{"formula": "ZnInPS", "sg": "R3m", "xc": "r2SCAN", "theoretical band-gap energy [eV]": 1.24}
{"formula": "Ba2Cu3O5", "sg": "Immm", "xc": "r2SCAN", "theoretical band-gap energy [eV]": 0.00}
{"formula": "TlBiSTe", "sg": "R3m, #160", "xc": "HSE06", "theoretical band-gap energy [eV]": 1.01}
{"formula": "Fe5Co2Pt", "sg": "R3m, #160", "case": "(0001) in-plane biaxial strain of +3%", "xc": "PBEsol", "theoretical band-gap energy [eV]": 0.00}
{"formula": "L12 HfPt3", "sg": "Pm-3m, #221", "xc": "PBEsol", "theoretical band-gap energy [eV]": 0.00}
{"formula": "CaAuSb", "sg": "P63mc", "case": "+2.4% biaxial strain in the (10-10) plane", "xc": "HSE06", "theoretical band-gap energy [eV]": 0.00}
{"formula": "ordered Ga0.5Al0.5Se", "sg": "I4/mcm, #140", "xc": "LMBJ", "theoretical band-gap energy [eV]": 0.43}
{"formula": "MoS2", "sg": "P-6m2, #187", "case": "(0001) in-plane biaxial strain of +1.5%", "xc": "r2SCAN", "theoretical band-gap energy [eV]": 0.95}
{"formula": "PtPd5", "sg": "C2/m", "xc": "PBEsol", "theoretical band-gap energy [eV]": 0.00}
{"formula": "AgAu", "sg": "R-3m", "xc": "HSE06", "theoretical band-gap energy [eV]": 0.00}
{"formula": "Cu5Zn4Sn", "sg": "P4/mmm", "xc": "HISS", "theoretical band-gap energy [eV]": 0.00}
{"formula": "Cs2LiInCl6", "sg": "Fm-3m, #225", "xc": "evGW@r2SCAN", "theoretical band-gap energy [eV]": 6.31}
{"formula": "InGaAlN3", "sg": "Pmm2, #25", "case": "20% unlike-species pairs, Pmm2 ordering", "xc": "HSE06", "theoretical band-gap energy [eV]": 1.96}
{"formula": "B2 VRu", "sg": "Pm-3m, #221", "case": "under 8 GPa pressure", "xc": "PBEsol+DMFT", "theoretical band-gap energy [eV]": 0.00, "experiment": "VRu (CsCl type, Pm-3m) at ambient pressure: band gap = 0 eV (a metal, no gap)"}
{"formula": "C22H18O2", "sg": "P-1", "case": "at 4 GPa", "xc": "HSE06+D3(BJ)", "theoretical band-gap energy [eV]": 2.86}
{"formula": "Au2InPd7Sn2", "sg": "Cm, #8", "case": "at the lattice parameters of Au2AgPd7Sn2", "xc": "PBEsol", "theoretical band-gap energy [eV]": 0.00}